Simulation summary

[optB88-vdW//rev-vdW-DF2] H-transfer step from adsorbed CH3C(C)CH2 to the Mo(110) surface, CH3C(C)CH2* → CH3C(C)CH* + H* (remark: not checked against measurements): reaction energy at infinite separation of the adsorbed species = -0.46 eV
[rev-vdW-DF2//r2SCAN+rVV10] c(4×4)β reconstruction of clean GaAs(001), reaction H2(g) → H* + H* (dissociative adsorption) at the two atoms of one dimer (bare As and bare As), dimer in the middle position of its block, in-plane cell area 1.28 nm² (remark: r2SCAN+rVV10 missed its lab check on barriers): Ea from the adsorbed state = 2.09 eV, transition-state energy relative to the separated reactants = 2.06 eV, overall activation energy, largest rise from any state to a later one = 2.09 eV
[ωB97M-V/SMD//B3LYP-D4 with 12 explicit outer waters plus a DLPNO-CCSD(T) correction found without them] aqueous equilibrium [CdCl3(H2O)3]⁻ + Cl⁻ ⇌ [CdCl4]²⁻ + 3 H2O (remark: the same calculation in ωB97M-V/SMD missed its lab check; the method's mean absolute error on like measurements is 2.3 log units): log10 of the association constant at 25 °C = 0.6
[PBEsol at r2SCAN's lattice] HfZrO4 (Pc), Si on Hf's site, polar orthorhombic phase, Hf and Zr in alternate (001) planes, charge 0, C1 symmetry, local vibrational mode: the 2nd highest of 3 (remark: its lab check passed, but had no case like this; the structure may be metastable in r2SCAN): harmonic frequency = 899 cm-1
[rev-vdW-DF2] CHCHCHCHCHC adsorbate on Co(0001): adsorbate net charge from Bader charge analysis = -1.09 e, adsorbate-induced work function change, one adsorbate per 0.85 nm² = -0.88 eV, top harmonic vibrational frequency of the adsorbed species = 3024 cm-1
[optB88-vdW//rev-vdW-DF2] adlayer of MeCp on Hf/N-terminated HfN(100), simulation cell of 1.03 nm² in the surface plane (remark: not checked against measurements; the program warned about an electronic state): average formation energy per adsorbate at a coverage of 2.9 nm⁻², relative to gas-phase CH4 and H2 = 4.63 eV, average formation energy per adsorbate at a coverage of 3.9 nm⁻², relative to gas-phase CH4 and H2 = 4.86 eV
[RPBE on rescaled r2SCAN geometries] Rh (rhodium) (#225), free-standing 0.67 nm thick (110) film, slab of 5 atomic layers, ordered H adlayer (9.8 atoms/nm²) on the top surface, 300 K, transport along [001] (remark: not checked against measurements; functionals differ widely on its moments): G_ball/W (ΔEF = -0.2 eV) = 9.41 G₀/nm, G_ball/W (ΔEF = -0.1 eV) = 8.80 G₀/nm, G_ball/W (ΔEF = +0.1 eV) = 12.1 G₀/nm, G_ball/W (ΔEF = +0.2 eV) = 12.5 G₀/nm
[HSE06 on r2SCAN geometries] amorphous InZnO_x (In/Zn = 1/3), In atom (bonded to 6 O; 3.55 Å from the defect) at an O vacancy holding one H (charge +1; as H on metal; the missing O was bonded to 1 In and 3 Zn; nearest metals Zn at 1.9 Å, Zn at 1.9 Å, Zn at 2.5 Å, In at 2.7 Å and In at 3.3 Å) (remark: such values missed their lab check, which had only other elements; a learned potential made the glass; the structure isn't a minimum in HSE06): ¹¹⁵In C_Q = 96 MHz
[r²SCAN] amorphous 4:1:1 indium-gallium-zinc oxide, In atom (bonded to 5 O; to 6 O without the defect; 2.49 Å from the defect) at interstitial H (charge -1; as a hydroxyl; nearest metals In at 2.4 Å, Zn at 2.5 Å, In at 2.5 Å, In at 2.8 Å and In at 2.9 Å) (remark: not checked against measurements; a learned potential made the glass; metals trap two of the electrons, and in HSE06 such forms are almost never as stable as charge +1; includes a lasting rearrangement of the glass; without the cell's charged background, about 0.2 eV higher per unit of positive charge; with the core hole its sign may differ): initial-state In 1s core-level binding energy shift relative to the In average in the defect-free film = -0.17 eV, initial-state In 1s core-level shift (CLS) from the same atom's binding energy in the pristine structure = -0.36 eV
[r²SCAN] a-InGaZnO4 cooled at a rate of 270 × 10¹² K/s, O atom (of a hydroxyl; neighbours Zn at 2.00 Å (which has 4 O), In at 2.16 Å (5 O), In at 2.60 Å (6 O); H at 0.977 Å; 0.98 Å from the defect) at interstitial H (charge +1; as a hydroxyl; nearest metals Zn at 2.3 Å, In at 2.5 Å, Zn at 2.8 Å, In at 2.9 Å and Zn at 3.1 Å) (remark: not checked against measurements; a learned potential made the glass; without the cell's charged background, about 0.2 eV higher per unit of positive charge; with the core hole its sign may differ): initial-state O 1s core-level binding energy shift relative to the O average in the defect-free film = 0.97 eV, initial-state O 1s core-level shift (CLS) from the same atom's binding energy in the pristine structure = 1.39 eV
[transition-state theory on rev-vdW-DF2//r2SCAN+rVV10] non-crystalline Si3N4 with 4.3 surface NH2 and 4.3 surface NH per square nanometer, bis(ethylcyclopentadienyl)ruthenium adsorbed on a full inhibitor layer of hexafluoroacetylacetone (enol) (bound by Hhfac + NH2* → C5HO2F6* + NH3; 1.7 per nm²), lateral cell area: 1.16 nm² (remark: not checked against measurements; one patch of a glass that a learned potential made; the slab has a lower form; with estimated vibrations): log10 of the rate coefficient for molecular desorption in s⁻¹ at 150 °C = 12.8
[a collision-limit estimate on r2SCAN-D4//PBE0-D3(BJ)] the gas-phase reaction Cu(NH2) → Cu + NH2 (remark: not checked against measurements): log10 k∞ (s⁻¹), upper bound, 200 °C = -12.7, log10 k∞ (s⁻¹), upper bound, 300 °C = -7.8, log10 k∞ (s⁻¹), upper bound, 400 °C = -4.3
[GGA-PBEsol] V2IrB2 (#58), r²SCAN meta-GGA geometry, axes labelled b, a, c from longest to shortest: product of bulk resistivity and electron mean free path for current along a, with constant mean free path = 20.6 ×10⁻¹⁶ Ω m², resistivity–mean free path product for transport along b, constant-λ approximation = 13.6 ×10⁻¹⁶ Ω m², (ρ₀λ)_c, constant mean free path = 9.58 ×10⁻¹⁶ Ω m², ρ·λ (constant-MFP model, with ρ taken as 3/Tr σ) = 13.3 ×10⁻¹⁶ Ω m²
[optB88-vdW//rev-vdW-DF2] PF3_ads → PF2_ads + F_ads on silicon-terminated NiSi2(111) (remark: not checked against measurements): reaction energy at infinite separation of the adsorbed species = -0.98 eV
[rev-vdW-DF2] decomposition of surface-bound CH3CH2OH to surface-bound CH3CHOH and H on Ir(111) with 11.6 coadsorbed F atoms per nm², simulation cell of 1.03 nm² in the surface plane (remark: this method missed its lab check on clean surfaces' barriers): activation energy from the adsorbed reactant = 0.71 eV, ETS − E(separately adsorbed products) = 0.78 eV, change in apparent activation energy relative to the clean surface, both measured from the gas phase = -1.32 eV
[transition-state theory on ωB97M(2)//ωB97M-V] the gas-phase reaction TeI2 + NH3 → TeI(NH2) + HI (remark: not checked against measurements; the saddle lies below the separated products; the barrier from the reactants' complex may be much higher): base-10 logarithm of the per-molecule reaction rate in s⁻¹ at 200 °C and p(co-reactant) = 100 Pa = -5.9, base-10 logarithm of the per-molecule reaction rate in s⁻¹ at 300 °C and p(co-reactant) = 100 Pa = -4.5, base-10 logarithm of the per-molecule reaction rate in s⁻¹ at 400 °C and p(co-reactant) = 100 Pa = -3.5